Computed values

r2SCAN+rVV10 gives the etch step (*Ge)(*GeH)Ge(OH)2 + H2O(g) + H2O(g) → (*Ge)Ge(OH)3 + *GeH2 + H2O(g) (H2O breaking the Ge-Ge chain bond, with a second H2O as the proton's relay; once the site has reacted with 1 H2O) on (110) surface of germanium with every outermost atom terminated by a single hydrogen atom (1.36 nm² cell) a length of the new Ge-O bond in the product of 1.79 Å and a length of the new Ge-H bond in the product of 1.52 Å.

r2SCAN+rVV10 gives the reaction O-GeMe3* + O3 → O-GeMe2(OOOMe)* (oxidant's insertion; following O-H* + GeMe4 → O-GeMe3* + CH4; the grafted Ge is bonded to one O of the surface) on α-cristobalite SiO2(101) with 4.9 single silanols per nm² (1.63 nm² cell) a length of the new Ge-O bond in the product of 1.82 Å and a length of the new C-O bond in the product of 1.42 Å.